Computed values

- post-reactive complex for TiHI3 + AlH3 → TiH2I2 + AlH2I (ligand exchange, gas phase), singlet: ωB97X-D3(BJ) H-Al MBO (additional reactant–reactant bond) 0.59, net charge of the first reactant fragment from Hirshfeld population analysis -0.13 e